DFT results

BEEF-vdW predicts that Mn2Cu3 (I4/mmm) (remark: not the ground state) has an average DOS within approximately ±0.2 eV of the Fermi level of 0.562 states/eV per atom, a spin polarisation near the Fermi level of -39.73 % and a maximum local spin moment of 3.633 μ_B. SevenNet-l3i5 (machine-learned potential) predicts that ZrPt2Se4Te2 (P3m1) (remark: doubtful: it includes the strain energy of another functional's geometry) has a formation energy from the elements of -0.6 eV per atom. DFT (LDA) predicts that TiFe2Zn (P4/mmm) (cell parameters taken from TiFe2Cd) (remark: doubtful) has a computed VBM–CBM gap of 0.0 eV. vdW-DF-cx predicts that Sc4SbS2 (Cmcm) (under biaxial strain of -4.5% in the (001) plane) has an average DOS within approximately ±0.4 eV of the Fermi level of 0.581 states/eV per atom. HISS gives TiNbPd8 (P4/m) (at 4 GPa) an average DOS within approximately ±0.2 eV of the Fermi level of 0.586 states/eV per atom. DFT (LDA) gives Ru2Mo2Si3Ge (P4mm) an average DOS within approximately ±0.2 eV of the Fermi level of 0.616 states/eV per atom. DFT-HSE06 gives In4Ga2AlAs7 (C2) (-1.6% biaxial strain in the (001) plane) a longest In–neighbour distance in the first coordination sphere of 2.623 Å and a strain perpendicular to the (001) plane of 1.457 %. TM gives WTaMoNi5 (Cm) an average DOS within approximately ±0.2 eV of the Fermi level of 1.077 states/eV per atom. BEEF-vdW gives AsPTe3 (C2/m) a cell volume per atom of 29 Å^3/atom. DFT-HSE06 gives WNi7 (Fm-3m) a computed VBM–CBM gap of 0.0 eV. DFT-PBEsol gives CrGa2 (P6/mmm) a lowest zone-centre optic mode frequency (negative when imaginary) of -25.84 cm⁻¹. MACE-MPA-0+D3(BJ) (machine-learned potential) gives ordered Mg0.2Zn0.8O (Immm) (under biaxial strain of +1% in the (001) plane) a ΔE vs. the undeformed cell of 1.954 meV atom⁻¹ and a mean biaxial stress (tension positive) of 3.154 GPa. DFT-PBEsol predicts that NiRhPdGa (F-43m) (under biaxial strain of -1% in the (001) plane) has an orbital magnetic moment of the most magnetic element of 0.076 μ_B, a ΔE vs. the undeformed cell of 0.720 meV atom⁻¹ and a mean biaxial stress (tension positive) of -0.751 GPa. DFT-PBEsol predicts that TlPbGeO3F (P-6m2) has a cell volume per atom of 19 Å^3/atom. DFT-PBEsol gives NaNCO (R3m) (at 4 GPa) a volumetric strain of -11.53 %. MACE-MPA-0 (machine-learned potential) predicts that WCo5PtAl (Amm2) has a formation energy from the elements of -0.2 eV per atom. N12 gives Pb4Sn3S6Se (Cm) (at 2 GPa) a computed minimum vertical band gap of 0.245 eV. DFT-PBEsol gives Pb4CdSe5 (Immm) a formation energy from the elements of -0.5 eV per atom. DFT-PBEsol predicts that MnPt7 (I4/mmm) (+1.5% axial strain in the [001] direction) has an average DOS within approximately ±0.4 eV of the Fermi level of 1.138 states/eV per atom and a maximum local spin moment of 3.833 μ_B. DFT-HSE06 gives In4SnSb2Se (Aem2) (remark: doubtful: it includes the strain energy of another functional's geometry) a total energy with respect to the I-42m-ordered phase of 14.64 meV atom⁻¹. PET-MAD-S 1.6 (machine-learned potential) predicts that SnCu2SbBi2 (Cm) (remark: without LO-TO splitting) has a maximum zone-center phonon frequency (no LO-TO splitting) of 168 cm⁻¹. DFT-HSE06 predicts that C13H11Br2N2Sb (Cm) has a computed minimum vertical band gap of 3.003 eV. HSE06+D3(BJ) predicts that C7H5Br2NO2 (P-1) (+3% axial strain in the [001] direction) has a computed VBM–CBM gap of 3.8 eV. HSE06+D3 gives ZrP2O6H2 (P-3m1) (under biaxial strain of -1.6% in the (0001) plane) (remark: doubtful) a m_e* of 1.17 m0.